Computed values

Q: What does HSE06-D3(BJ)//r2SCAN+rVV10 with a ωB97M-V cluster correction give for the etch step (*Ge)2GeCl2 + HCl(g) → (*Ge)GeCl3 + *GeH (HCl breaking the Ge-Ge back bond; once the site has reacted with 1 HCl) on germanium (100)-(2×1) with a single chlorine on each dimer atom (surface area of 1.28 nm² per cell) (remark: r2SCAN+rVV10 missed its lab check on barriers; includes the strain of a crowded layer)?
A: The activation barrier (from the adsorbed state) is 1.89 eV, the transition-state energy (relative to the separated reactants) is 1.71 eV, the reverse barrier is 1.85 eV and the overall barrier (largest rise from any state to a later one) is 1.89 eV.

Task: estimate the r2SCAN+rVV10 result for tetragonal (P42/nmc) ZrO2 doped with 25 at.% Sn (cation basis) (zero stress, one Zr24Sn8O64 special quasirandom structure (SQS)) (remark: not checked against measurements; the tetragonal cell is distorted, and is tetragonal only on average).
Answer: Hill bulk modulus 172 GPa and Hill shear modulus 67 GPa

Task: estimate the HSE06 hybrid DFT result for tetragonal (P42/nmc) ZrO2 co-doped with Gd on 6.25% and Ge on 3.12% of the cation sites, with compensating vacancies on 1.56% of the O sites (zero stress, one Zr29Gd2GeO63 special quasirandom structure (SQS)) (remark: not checked against measurements).
Answer: shortest edge of the pseudocubic cell 5.100 Å, middle edge of the pseudocubic cell 5.100 Å and longest edge of the pseudocubic cell 5.177 Å

Q: What does PBEsol ΔSCF on r2SCAN+rVV10 geometries give for a surface O atom (bonded to H and Si, and to Ta of the adsorbate; donating an H bond to O; 0.1 Å below the adsorbate-free surface's top heavy atom) beside intact adsorbed TaCl5 on am-SiO2 with a surface OH concentration of 4.1 per nm² (adsorbed at an areal density of 0.69/nm²) (remark: its lab check passed, but had no case like this; one small patch, and a learned potential made the glass; the surface is metastable, as it has a lower form)?
A: The core-level O 1s binding energy (from the vacuum level of the adsorbate-free surface, calibrated to one measured line) is 538.62 eV and the core-level O 1s binding-energy shift (relative to the substrate's own line) is 0.46 eV.

Q: What does HSE06 on r2SCAN geometries give for crystalline InGaZnO4 (R3m) at a substitutional Si doping level of 3.1×10²¹/cm³ (In-site fraction 25%) (periodically doped crystal, Ga and Zn segregated by layer, neutral dopants, cell held at the pristine r2SCAN size and shape, no spin-orbit interaction) (remark: not checked against measurements)?
A: The Fermi level above the conduction band edge is 2.039 eV.

Task: estimate the LAK + Boltzmann transport with a constant mean free path result for Al2Pd (space group Fm-3m) (r2SCAN-relaxed structure) (remark: not checked against measurements).
Answer: transverse orbital magnetoresistance Δρ/ρ (averaged over three axes, with field times mean free path at 100 T nm) 0.44 %, transverse orbital magnetoresistance Δρ/ρ (averaged over three axes, with field times mean free path at 1000 T nm) 15 %, longitudinal orbital magnetoresistance Δρ/ρ (averaged over three axes, with field times mean free path at 100 T nm) 0.27 % and longitudinal orbital magnetoresistance Δρ/ρ (averaged over three axes, with field times mean free path at 1000 T nm) 8.7 %

Q: What does ωB97M-V/C-PCM//B3LYP-D4 with no outer waters give for the reaction of [Cu(H2O)4]⁺ with CHO2⁻ in water yielding dissolved [Cu(CHO2)(H2O)2] plus 2 H2O (ligand, in any protonation state: formate) (remark: the same calculation in ωB97M-V/SMD missed its lab check)?
A: The log10 of the binding constant at 25 °C is 8.1.

Q: What does r2SCAN+rVV10 give for wurtzite AlN alloyed with Zn and Hf at 12.5% and 12.5% of the cation sites, respectively (zero stress, one Al36Zn6Hf6N48 special quasirandom structure (SQS))?
A: The mean Born effective charge of Al (perpendicular to c) is 2.61 e, the mean Born effective charge of Al (along c) is 2.76 e, the mean Born effective charge of Hf (perpendicular to c) is 3.56 e, the mean Born effective charge of Hf (along c) is 4.13 e, the mean Born effective charge of Zn (perpendicular to c) is 1.81 e and the mean Born effective charge of Zn (along c) is 1.95 e.

Task: estimate the PBEsol ΔSCF on r2SCAN geometries result for the P(Ga) defect in cubic GaAs (charge 0, atom: Ga with 4 As at 2.42 to 2.48 Å, 3.9 Å from the defect) (remark: such values missed their lab check, which had only other elements; metastable, as the same atoms form a lower defect; one k-point can split like atoms by about 0.3 eV).
Answer: core-level Ga 2p binding-energy shift (relative to the perfect crystal) -0.22 eV

Q: What does r2SCAN on HSE06 geometries give for W on Si's site in 4H-SiC (space group P63mc) (4H polytype, charge 0, spin 1, on the quasi-cubic site of Si, about C3v symmetry, nucleus: C with 4 Si at 1.88 to 1.89 Å, 4.88 Å from the atom with the most spin, mean of 3 alike) (remark: in a test radical the isotropic part was over 25% off the all-electron value)?
A: The isotropic ¹³C hyperfine coupling a is 2.33 MHz and the axial ¹³C hyperfine coupling b (A∥ = a + 2b) is 0.38 MHz.

Q: What does HSE06 on r2SCAN+rVV10 geometries give for HfO2 (polar orthorhombic Pca2₁) doped with In on 18.8% of the cation sublattice and charge-balanced by vacancies on 4.69% of O sites (zero stress, one Hf26In6O61 special quasirandom structure (SQS)) (remark: not checked against measurements)?
A: The calculated band gap (counting any defect levels) is 4.48 eV.

Q: What does LAK on r2SCAN geometries give for a Ga atom (neighbours O at 1.85, 1.85 and 1.85 Å; nearest metal Ga at 2.80 Å; 1.7 Å from the defect) with the most spin in its sphere at an O vacancy (charge +1; the missing O was bonded to 2 Ga and 2 Zn; nearest metals Ga at 1.7 Å, Zn at 2.0 Å, Ga at 2.5 Å, Zn at 2.7 Å and Zn at 2.9 Å) in amorphous Ga-Zn oxide (Ga:Zn = 1:1) (remark: a learned potential made the glass; this form is never the stable one in HSE06)?
A: The net s spin on the atom (in its PAW sphere) is 0.099 electrons, the net p spin on the atom (in its PAW sphere) is 0.104 electrons and the net d spin on the atom (in its PAW sphere) is 0.004 electrons.